HSE06 gives the (001) surface plane of monoclinic ScSbO4 in P21/c, No. 14 (d_slab = 10.5 Å) an electron affinity of 4.0 eV.
r2SCAN+rVV10 gives a 2D sheet of rhombohedral GeBi2Se4 in R3m, No. 160 (number of layers: 1) (remark: doubtful) an electron affinity of 4.8 eV.
r2SCAN predicts that the (100) surface plane of monoclinic TlKS in P21/m, No. 11 (d_slab = 5.6 Å) has an electron affinity of 1.6 eV.
r2SCAN+rVV10 gives the (110) surface plane of cubic FeLiCs2Cl6 in Fm-3m, No. 225 (d_slab = 10.6 Å) (remark: not the ground state) an electron affinity of 5.9 eV.
HSE06 gives the (11-20) surface of Mg2SeTe in R-3m (12.1 Å film) an electron affinity of 3.7 eV.
HISS+SOC predicts that the (100) surface of InAl4Sb5 in I-4m2 (8.8 Å film) has an electron affinity of 3.9 eV.
PBEsol gives the (11-20) surface plane of trigonal InB2P2As in P3m1, No. 156 (d_slab = 5.2 Å) an electron affinity of 4.4 eV.
HSE06 predicts that the (110) surface plane of chalcopyrite-ordered GaAs0.5Sb0.5 (d_slab = 8.4 Å) has an electron affinity of 3.7 eV.
PBEsol gives the (100) surface plane of orthorhombic HgBeS2 in Pna21, No. 33 (d_slab = 12.8 Å) an electron affinity of 4.3 eV.
HSE12s gives the (10-11) surface plane of hexagonal diamond silicon (slab thickness 7.3 Å, H-passivated) an electron affinity of 3.5 eV.
HSE06 predicts that the (11-20) surface plane of rhombohedral ordered CdSe0.75Te0.25 in R3m, No. 160 (d_slab = 6.6 Å) has an electron affinity of 3.8 eV.
HSE06+D3(BJ) predicts that a 2D sheet of monoclinic ordered Hf0.6Ti0.4S0.8Se1.2 in Cm, No. 8 (2 layers thick) has an electron affinity of 5.2 eV.
r2SCAN gives a 2D sheet of monoclinic PtHf3S8 in P2/m, No. 10 (number of layers: 1) an electron affinity of 5.1 eV.
r2SCAN+D4+SOC predicts that the (10-10) surface of CsIBr2 in R-3m (14.8 Å film) has an electron affinity of 3.8 eV.
HISS predicts that the (100) surface plane of tetragonal PdLa2O2 in I4/mmm, No. 139 (d_slab = 3.9 Å) has an electron affinity of 2.1 eV.
HSE06 gives the (110) surface plane of monoclinic iron(II) fluoride in C2/m, No. 12 (d_slab = 9.2 Å) (remark: not the ground state) an electron affinity of 2.5 eV.
LDA gives the (010) surface of Sc2Ge2Se5 in Cm (5.5 Å film) an electron affinity of 3.7 eV.
LDA gives the (100) surface of SnSi2Ge3 in C2/m (17.2 Å film, hydrogen-capped) an electron affinity of 3.9 eV.
r2SCAN gives the (010) surface of MgHgS2 in Pmc21 (21.0 Å film) an electron affinity of 4.7 eV.
GAM predicts that a 2D sheet of trigonal GaTeSiAs in P3m1, No. 156 (3 layers thick) (remark: doubtful) has an electron affinity of 4.6 eV.
PBEsol gives the (010) surface plane of baddeleyite-type scandium oxyfluoride (d_slab = 5.1 Å) an electron affinity of 1.2 eV.
HSE12s+SOC predicts that a slab model of the (001) surface of ZrLu2O5 (roughly 11 angstroms thick, using the ordered phase's crystallographic axes, outermost lutetium atoms replaced by scandium) has an electron affinity of 1.3 eV.
HSE06 gives the (110) surface plane of monoclinic AuLiS2 in C2/m, No. 12 (d_slab = 12.6 Å) an electron affinity of 4.3 eV.
optB88-vdW predicts that a (010) film of OsTe2 (about 13 Å thick, with Se for the outermost Te) has an electron affinity of 4.8 eV.